DFT results

r2SCAN+rVV10 run on hydroxylated (101) face of α-cristobalite SiO2 with 4.9 OH nm⁻² present as single silanols, band of the O-H stretch of weakly hydrogen-bonded OH bonded to Hf and Si (one mode per cell) at the reacting site after the step O-HfCl3* + H → O-HfCl2* + HCl (earlier: HfCl4 binds at O-H and loses Cl as HCl), in-plane cell area of 1.6 nm² (remark: such values missed their lab check in r2SCAN+rVV10; the product may have lower forms) finished: band position (harmonic approximation) = 3593 cm^-1, vibrational wavenumber in the harmonic approximation with hydrogen exchanged for deuterium = 2618 cm^-1
r²SCAN run on cubic Ir in #225, off-center F_Ir paired with off-center O_Ir, 108-site supercell, r = 2.36 Å, lattice-site spacing 2.72 Å, no neighbours of the host in common, F with 3 Ir neighbours, O with 2 Ir neighbours finished: minimum O-Ir distance = 1.94 Å, distance of the oxygen atom from its nominal lattice position = 1.31 Å
rev-vdW-DF2 run on reaction Al(CH3)* → Al* + CH3* on Al/Ni-terminated NiAl(110) precovered with 5.3 Al(CH3) per nm², in-plane cell area 0.94 nm² (remark: this method missed its lab check on clean surfaces' barriers) finished: activation energy from the adsorbed reactant = 1.76 eV, E_TS − E(separately adsorbed products) = 0.43 eV, TS energy shift, covered minus clean surface, gas-referenced = 0.23 eV
r2SCAN molecular dynamics run on F-substituted a-HfO2 that started with 6.7 OH per nm², with 6.7 F per nm² replacing OH, recoil ejection of HfF from the surface, outward-normal kick to the whole HfF group incl. shared ligands, 4 Hf-O, 2 Hf-F and 1 F-Hf bonds to the surface, Hf 3.49 Å below the highest atom, 1.19 nm² cell, 0 K, one trajectory, 25.7 eV recoil (remark: a learned potential made the glass) finished: potential energy change at 10.27 fs = 2.01 eV, potential energy change at 21.75 fs = 4.98 eV, potential energy change at 34.23 fs = 6.84 eV, potential energy change at 47.89 fs = 7.38 eV, potential energy change at 61.44 fs = 9.14 eV, potential energy change at 78.47 fs = 9.17 eV
harmonic transition-state theory on RPBE//rev-vdW-DF2 run on reaction Rh(EtCp)(chd)* → Rh(cyclo[CH2CHCHCHCHCH])(EtCp)* + H* on Rh(111) precovered with 5.7 NH per nm², 1.57 nm² cell, chd: 1,3-cyclohexadiene (remark: may be too fast, as any rise to the separated fragments isn't counted) finished: decadic logarithm of the reactive sticking coefficient at 300 °C in the absence of blocking by the layer = -20.7
PBEsol run on amorphous InGaZnO4 surface with 6.9 OH groups per nm², band of the O-H stretch of OH bonded to Ga (one mode per cell) at the reacting site before the step O-H* + SiMe3(NMe2) → O-SiMe3* + HNMe2, in-plane cell area of 1.2 nm² (remark: not checked against measurements; one small patch, and a learned potential made the glass; rough, from few k-points) finished: IR intensity per cell summed over both in-plane directions = 13 km/mol
r²SCAN run on hexagonal MoP in #187, WC structure, under uniaxial tensile stress along [0001] finished: strain energy at 1% tensile strain = 1.9 meV per atom, strain energy at 2.5% tensile strain = 11.4 meV per atom, strain energy at 5% tensile strain = 44.0 meV per atom, strain energy at 7.5% tensile strain = 94.7 meV per atom, strain energy at 10% tensile strain = 158.2 meV per atom, strain energy at 12.5% tensile strain = 227.9 meV per atom
r2SCAN on r2SCAN+rVV10 geometries run on bare Ge(100), with buckled dimers (p(2×2)), surface Ge atom (bonded to 3 Ge, and to Ta of the adsorbate; 0.4 Å below the adsorbate-free surface's top heavy atom) beside intact adsorbed TaCl5, coverage 0.78 per nm² finished: ground-state partial charge on Ge from Bader analysis = -0.10 e, q_Bader(Ge) with the core hole (hole charge included) = -0.42 e
r²SCAN run on a-InZnO (In:Zn = 1:2), O atom (bonded to 1 In and 3 Zn; 3.28 Å from the defect) at an O vacancy holding one H (charge -1; as H on metal; the missing O was bonded to 5 Zn; nearest metals Zn at 1.8 Å, Zn at 1.9 Å, Zn at 2.1 Å, Zn at 2.2 Å and Zn at 2.3 Å) (remark: such values missed their lab check; a learned potential made the glass; it may ionize in a larger cell; metals trap two of the electrons, and in HSE06 such forms are almost never as stable as charge +1) finished: ¹⁷O quadrupole coupling constant (C_Q) = -1.60 MHz, EFG asymmetry parameter η = 0.24
rev-vdW-DF2//r2SCAN+rVV10 run on GaN(10-10), with one NH2 on each top Ga and one H on each top N, after replacing 4.1 NH2 per nm² by Br, reaction NH2(surface) + 1/2 Br2(g) → Br(surface) + 1/2 N2(g) + H2(g), 0.99 nm² cell (remark: not checked against measurements) finished: mean differential reaction energy over the range from zero to this coverage = -0.62 eV
r²SCAN run on a-InGaO (In:Ga = 2:1), Ga atom (bonded to 5 O; 3.99 Å from the defect) at an O vacancy (charge 0; the missing O was bonded to 3 In and 1 Ga; nearest metals In at 2.0 Å, In at 2.1 Å, In at 2.1 Å, Ga at 2.3 Å and Ga at 4.0 Å) (remark: not checked against measurements; a learned potential made the glass; it may ionize in a larger cell; with the core hole its sign may differ) finished: initial-state Ga 1s core-level binding energy shift relative to the Ga average in the defect-free film = -0.16 eV, Ga 1s binding energy shift in the initial-state approximation, relative to the same atom without the defect = 0.06 eV
ωB97M-V/SMD//B3LYP-D4 run on Ge-Ge bond scission of the Ge model cluster Ge(GeH3)3-GeH3 by H3O⁺-mediated acid hydrolysis in water, reactants plus 3 explicit H2O, etchant conc. 1 M, direct non-adduct route (remark: this method missed its lab check; ωB97M-V's barriers for Ge and SiGe are far above those from measured etch rates) finished: ΔG‡ at 25 °C (maximum rise in G from the reactants or any prior minimum) = 193.5 kJ mol⁻¹, log₁₀(k_TST/s⁻¹) per bond (25 °C, [etchant] = 1 M) = -21.1, log_10 of the second-order transition-state theory rate constant per bond in M⁻¹ s⁻¹ (25 °C, dilute limit) = -21.1